Computed values

At the SevenNet-0 (machine-learned potential) level, tetragonal ordered ScIn0.8Ga0.2 [P4/mmm] shows an atomic volume of 22 Å3/atom. At the DFT-r2SCAN level, Sn substituting for As in In2Al2P3As [Cm] (1 in 4) shows a lattice parameter a of 13.66 Å, a lattice parameter b of 4.013 Å, a cell length c of 7.089 Å, a ⟨d_NN⟩ (dopant site, 4-fold coordination) of 2.678 Å and a change in average atomic volume of 1.358 %. According to DFT-PBEsol, tetragonal calcium nickel antimonide (CaNi4Sb2) [P4_2/mnm] has a near-Fermi-level density of states (DOS, window half-width ≈ 0.4 eV) of 0.856 states/eV per atom, a G_H of 44.99 GPa, a polycrystalline Young's modulus (Hill) of 119.9 GPa, a C11 of 139.9 GPa, a C12 of 90.35 GPa and a C13 of 111.0 GPa. According to AM05, a substitutional Ti impurity at the Cu site (Ti_Cu) in 3R-copper indium oxide (1/7 substitution) (remark: doubtful: the moment doesn't fit the electron count, so bands are partly filled on this k-mesh) has a net magnetic moment of the simulation cell (spin only) of 1.889 μB and a largest local magnetic moment (spin contribution) of 1.489 μB. According to PET-MAD-S 1.6 (machine-learned potential), Fr2Se [Fm-3m] has a heat of formation of -1.1 eV atom⁻¹. According to DFT-r2SCAN, the (101) surface of Cu2ZnBr4 [I-42m] (10.0 Å film) has an E_vac − E_VBM of 5.6 eV. At the MS0 level, a substitutional Mo impurity at the Hf site (Mo_Hf) (3-fold site) in hexagonal Hf3C2Si [P6_3/mmc] (1/18 substitution) shows a near-Fermi-level density of states (DOS, window half-width ≈ 0.4 eV) of 0.275 states/eV per atom. At the r2SCAN+SOC level, A15 Ti3Pt shows a near-Fermi-level density of states (DOS, window half-width ≈ 0.4 eV) of 1.168 states/eV per atom. At the AM05 level, hexagonal intermetallic LuLi4Ag [P6/mmm] (remark: doubtful: it includes the strain energy of another functional's geometry) shows a heat of formation of 0.0 eV atom⁻¹. At the DFT-r2SCAN level, a substitutional As impurity at the Te site (As_Te) in rhombohedral Pb7S6Te [R-3m] (1/4 substitution) shows a lattice parameter a of 4.269 Å, a cell length c of 72.96 Å, a ⟨d_NN⟩ (dopant site, 6-fold coordination) of 2.999 Å and a change in average atomic volume of -1.074 %. At the SevenNet-0 (machine-learned potential) level, a substitutional Mn impurity at the Sn site (Mn_Sn) in tetragonal palladium tin selenide (Pd5SnSe) [P4/mmm] (1/4 substitution) shows a substitution energy E_sub of 1.1 eV. At the DFT-r2SCAN level, trigonal intermetallic MgYZn [P31m] shows a lattice parameter a of 7.575 Å and a cell length c of 4.088 Å.